formula & space group & method & E$_{form}$ [eV per atom] \\
\hline
Rh$_{4}$Ca$_{3}$Si$_{4}$ & I$\bar{4}$3m & r²SCAN & -0.96 \\
Os$_{2}$Co$_{3}$Si & P6$_{3}$/mmc & r²SCAN & -0.01 \\
MnFeCoSi & F-43m & PBE & -0.37 \\
KNbCl6 & F-43m & r2SCAN+rVV10 & -1.77 \\